First-principles data

amorphous 1:3:6 indium-gallium-zinc oxide, O atom (bonded to 1 Ga and 2 Zn; 3.29 Å from the defect) at an O vacancy holding one H (charge +1; as H on metal; the missing O was bonded to 4 Zn; nearest metals Zn at 2.0 Å, Zn at 2.0 Å, Zn at 2.9 Å, Zn at 2.9 Å and Zn at 3.3 Å) by DFT-r2SCAN (remark: not checked against measurements; a learned potential made the glass; without the cell's charged background, about 0.2 eV higher per unit of positive charge; with the core hole its sign may differ) => initial-state O 1s core-level binding energy shift relative to the O average in the defect-free film -0.35 eV, O 1s BE shift (initial state only, same atom, defective minus pristine) -0.10 eV
bilayer of H-WSeTe (Te-W-Se from the bottom) on H-WSeTe (Se-W-Te from the bottom) in AbA CbC stacking, stacking listed bottom to top, anions in uppercase by optB86b-vdW (remark: not checked against measurements) => valence-band maximum (VBM) vs. vacuum above the slab -5.455 eV, conduction band minimum relative to the top vacuum level -4.164 eV
SiH4 adsorbed on Si-terminated PtSi(011) (axes b < a < c) precovered with 3.8 CH3 per nm², lateral cell area: 1.58 nm² by rev-vdW-DF2 => d_max(Si-H) within the adsorbate 1.50 Å
Si0.5Ge0.5 (100) (2×1) dimer-reconstructed surface, one H per dimer atom, partly Cl-substituted (6.5 Cl/nm² in place of H), recoil ejection of GeCl from the surface, E_kick = 7.012 eV away from the surface along its normal, on GeCl as a whole, single run, 2 Ge-Ge and 1 Ge-Si anchoring bonds, Ge 2.05 Å below the topmost atom, 1.22 nm² cell, 0 K by r²SCAN molecular dynamics => maximum substrate atom displacement at the moment of GeCl escape 1.31 Å
hydrogen interstitial (H_i) in amorphous In-Ga oxide with In:Ga = 1:2, 180-atom supercell, sample 2 by HSE06 (relaxed in HSE06) + transition-state theory with r²SCAN prefactors (remark: a learned potential made the glass; the activation energy is too high, to judge by measurements) => activation energy of diffusion for the defect in the +1 charge state, 100–400 °C 1.10 eV, log10 D0 (cm²/s), q = +1, 100–400 °C -2.0
Mo2C [Pbcn], Pt on Mo's site by DFT-r2SCAN (remark: not checked against measurements) => solution energy of Pt relative to bulk Pt and bulk Mo 1.55 eV
GaN (gallium nitride), P_N–Ca_Ga center, charge 0, spin 1/2, about C3v symmetry, nucleus: N with 4 Ga at 1.95 to 1.97 Å, 3.13 Å from the atom with the most spin, mean of 3 alike by r²SCAN on HSE06 geometries => e²Qq/h (¹⁴N) 0.45 MHz, integrated spin magnetization in the atom's Voronoi volume 0.065 electrons
the gas-phase dissociative ionization e⁻ + Fe(CO)3(thf) → Fe(CO)3⁺ + THF + 2 e⁻, thf: tetrahydrofuran by PBE0-D3(BJ)//ωB97X-D3(BJ) (remark: not checked against measurements) => 0 K thermochemical limit for the reaction 8.06 eV
clean NiAl(110) slab, etch step CHF3(g) → CHF (on 1 Ni) + 2 F (each on 1 Al) (CHF3 breaking its C-F bond), A = 0.92 nm² per surface cell by r²SCAN+rVV10 => zero-point vibrational energy correction to the adsorption energy before reaction 0.01 eV, zero-point correction to ΔEr, infinitely separated reactants to product -0.12 eV
AlN (aluminum nitride), Re_Al, charge +3, spin 1/2, about Cs symmetry, nucleus: Re with 4 N at 1.85 to 1.89 Å, part of the defect and with the most spin by r²SCAN on HSE06 geometries => integrated spin magnetization in the atom's Voronoi volume 0.650 electrons
HfZrO4 (hafnium zirconium oxide) [Pc], Vac_O–Sc_Hf center, polar orthorhombic phase, Hf and Zr in alternate (001) planes, charge 0, spin 1/2, on the O site with 2 Hf and 1 Zr at a mean 2.11 Å, about C1 symmetry, nucleus: Zr with 7 O at 2.04 to 2.28 Å, 3.54 Å from the atom with the most spin by PBEsol on HSE06 geometries (remark: the isotropic part lacks core polarization) => Zr-91 spin-dipolar hyperfine constant A_dip (A∥ = A_iso + 2A_dip) -0.56 MHz
Rh [Fm-3m], pure shear stress on the (001) plane in the [110] direction by DFT-r2SCAN (remark: not checked against measurements; in r2SCAN an instability sets in before the peak) => γ_eng at τ_peak 18.6 %
bare NiSi (010) substrate (Pnma axes, b < a, c), surface Ni atom (bonded to 6 Si, and to Ru of the adsorbate; 1.3 Å below the adsorbate-free surface's top heavy atom) beside intact adsorbed RuCp2, 0.89 nm⁻² coverage by r²SCAN ΔSCF on r²SCAN+rVV10 geometries (remark: its lab check passed, but had no case like this; the thin slab distorts; the surface is metastable, as it has a lower form; partly dissociated, with a bond stretched by over 18%; its calibration, in a metal, may not carry over) => BE(Ni 2p3/2) relative to the Fermi edge with single-line experimental calibration 853.38 eV
the reaction RuCl4* + Al* → RuCl3* + AlCl* on Ru(0001) precovered with 13.8 Al per nm², 1.02 nm² cell by rev-vdW-DF2 (remark: this method missed its lab check on clean surfaces' barriers; the surface itself rearranges; the barrier may be too low, as DFT didn't follow the whole path) => E_act vs. separately adsorbed reactants 0.84 eV, transition-state energy relative to that on the clean surface, both referenced to the gas phase 1.31 eV
GaSe-prototype AlTe (one layer) over a polar α-In2Se3-prototype In2S3 monolayer, (1×1)/(1×1) cell, polar layer strained to fit, dipole directed at the GaSe-type AlTe on the fourfold-metal side by HSE06 on r²SCAN+rVV10 geometries (remark: not checked against measurements) => theoretical E_gap 1.36 eV
amorphous Al2O3 between Mo(110) electrodes, mean line of the regular Al atoms 3 to 5.5 Å from the metal in the amorphous Al2O3 in a stack by PBEsol on r²SCAN geometries (remark: one small model of the interface; the stack has a lower, rebuilt form; the frozen core made Al's shifts 12% off in test molecules) => site-to-site standard deviation of the initial-state Al 2p binding energy shift 0.25 eV